Relaxed structures from a DFT study of the aqueous cleavage of the Si-O bond of SiH2(GeH3)-OH (a cluster model of SiGe) by HF2⁻; 3 further explicit waters

They can include metastable forms and fragments. Learned potentials proposed many of the starting structures.

The reactants' complex (2 F, 1 Ge, 13 H, 4 O and 1 Si atoms, charge -1, singlet), relaxed in B3LYP-D4 in a continuum of water:
21
pbc="F F F"
Ge -0.409 1.732 -2.344
Si -2.126 0.463 -1.263
O -1.518 -0.474 -0.037
F 0.353 -1.439 3.461
F 1.26 -2.925 1.982
O 1.01 -1.734 -0.42
O 2.123 0.665 0.358
O -0.186 0.69 1.929
H -0.99 2.57 -3.505
H 0.277 2.703 -1.359
H 0.683 0.808 -2.924
H -3.178 1.386 -0.751
H -2.752 -0.474 -2.228
H -1.071 -0.008 0.735
H 0.81 -2.193 2.728
H 0.086 -1.409 -0.39
H 1.119 -2.223 0.429
H 1.798 -0.191 -0.019
H 2.054 1.303 -0.369
H -0.004 -0.058 2.549
H 0.661 0.808 1.438

The products' complex (2 F, 1 Ge, 13 H, 4 O and 1 Si atoms, charge -1, singlet), relaxed in B3LYP-D4 in a continuum of water:
21
pbc="F F F"
Ge 0.066 1.792 -1.148
Si -0.673 1.395 1.099
O -0.223 -1.952 -1.583
F 1.016 1.698 1.671
F -2.364 1.098 0.558
O -2.758 -1.106 -0.918
O 1.405 -2.476 0.633
O 2.898 -0.151 1.192
H 0.523 3.261 -1.343
H 1.297 0.925 -1.515
H -1.002 1.52 -2.237
H -0.618 0.029 1.679
H -1.146 2.526 1.936
H 0.176 -1.22 -2.077
H 3.401 -0.281 2.009
H -3.191 -1.762 -0.35
H -2.666 -0.303 -0.354
H 1.917 -1.658 0.817
H 0.831 -2.253 -0.133
H -1.129 -1.632 -1.345
H 2.24 0.549 1.407

An intermediate (2 F, 1 Ge, 13 H, 4 O and 1 Si atoms, charge -1, singlet), relaxed in B3LYP-D4 in a continuum of water:
21
pbc="F F F"
Ge -2.08 -0.039 -0.536
Si 0.097 0.408 -1.45
O 0.309 1.943 -0.371
F -0.004 -1.121 -2.39
F 2.407 3.11 -0.494
O 0.649 -1.905 1.891
O 0.511 -3.202 -0.609
O 0.419 0.841 2.142
H -2.071 -1.208 0.477
H -3.09 -0.446 -1.639
H -2.7 1.172 0.204
H 1.352 -0.076 -0.826
H 0.171 1.206 -2.701
H 1.503 2.617 -0.448
H -0.41 2.592 -0.439
H -0.085 -2.246 2.424
H 0.562 -0.922 1.949
H 0.325 -2.518 -1.283
H 0.548 -2.709 0.241
H 0.386 1.309 1.271
H 1.203 1.196 2.587

An intermediate (2 F, 1 Ge, 13 H, 4 O and 1 Si atoms, charge -1, singlet), relaxed in B3LYP-D4 in a continuum of water:
21
pbc="F F F"
Ge -0.308 -1.552 1.287
Si 1.663 -1.563 -0.077
O 0.932 -0.054 -1.249
F 2.403 -2.829 0.838
F 0.456 2.103 -0.054
O -1.557 -0.278 -2.322
O 1.063 1.888 2.477
O -2.011 1.983 -0.854
H -0.929 -2.969 1.363
H 0.048 -1.168 2.747
H -1.424 -0.588 0.831
H 1.653 -2.329 -1.345
H 2.743 -0.587 0.192
H 0.063 -0.245 -1.691
H 0.783 0.827 -0.761
H -1.836 0.533 -1.824
H -2.052 -1.005 -1.915
H 0.772 1.005 2.75
H 0.816 1.95 1.515
H -1.074 2.101 -0.528
H -2.203 2.775 -1.379
